crystal	symmetry	functional	remark	ΔEf [eV atom⁻¹]	experiment
calcium lead tin telluride CaPb2SnTe4	P4/mmm	PBEsol	-	-0.66	-
Si2GeP4	Imma	optB86b-vdW	doubtful: it includes the strain energy of another functional's geometry	0.10	-
ordered Zn0.4Cd0.6S0.4Te0.6	Imm2	PET-MAD-S 1.6 (machine-learned potential)	-	-0.68	-
Mo2N	Pnnm	SevenNet-0 (machine-learned potential)	-	-0.41	Mo2N (phase not stated): formation enthalpy -19.5 kcal/mol (298.15 K, combustion calorimetry)
ZnGeAsSb	Cc	HSE06	-	-0.14	-
ordered Cs0.5Rb0.5VN2	F-43m	LDA	doubtful: it includes the strain energy of another functional's geometry	-1.02	-
ordered Ba0.5Sr0.5Al2	F-43m	MS-PBEl	-	-0.21	-
Ti2NbZn3	P4/mmm	r2SCAN+SOC	-	-0.19	-
HfNbCN	R3m	MACE-MPA-0 (machine-learned potential)	-	-1.15	-
AgGeSb	F-43m	HSE06	doubtful: it includes the strain energy of another functional's geometry	0.25	-
magnesium tantalum oxide Mg2TaO3	P-3m1	MS1	-	-2.32	-
Zr2NbN	P63/mmc	PET-OMAD-S (machine-learned potential)	-	-0.89	-
BaTiS3	Cmmm	r2SCAN+SOC	-	-1.90	-
molybdenum diboride	I41/amd	r²SCAN	-	-0.28	MoB2 (phase not stated): formation enthalpy -23 kcal/mol (298 K)
Sc-Ni-Ga compound Sc2Ni2Ga	Immm	PET-OMat-S (machine-learned potential)	-	-0.60	-
TaTiMo2	C2/m	AM05	-	-0.08	-
strontium gallate	P21/m	WC	doubtful: it includes the strain energy of another functional's geometry	-2.25	-
Sc-Hf-Ir compound Sc2HfIr2	P-3m1	PET-MAD-S 1.6 (machine-learned potential)	-	-0.94	-
W3MoAl2C2	P3m1	r2SCAN+SOC	-	-0.03	-
KLiAgVTe4	I-4	r²SCAN	-	-0.57	-
gold nickel phosphide AuNiP	P4/nmm	revTPSS	-	-0.07	-
dipotassium oxide	P42/mnm	LDA	-	-1.31	K2O (Fm-3m): formation enthalpy -361.5 kJ/mol (298 K)
magnesium hexafluorostannate	Fm-3m	r²SCAN	-	-3.16	-
La-Ag-Al compound LaAg2Al2	I4/mmm	HSE06	-	-0.39	-
Si5C3SnGe	Cm	HSE06	-	0.21	-
lithium gadolinium arsenide Li3GdAs2	P-3m1	PBEsol	-	-1.02	-
Pt-Zn compound Pt5Zn	P4/mmm	HSE06	doubtful: it includes the strain energy of another functional's geometry	-0.25	-
SnSTe	P3m1	r2SCAN+D3(BJ)	-	-0.27	-
In2TiAlSb2P2	P1	PBEsol	-	-0.13	-
InScB2As4	I-42m	rVV10	doubtful: it includes the strain energy of another functional's geometry	0.02	-
Y-Sc-Ta compound YScTa	I4mm	PBEsol	-	0.24	-
LaRh2AsP	I4mm	PBEsol	-	-1.04	-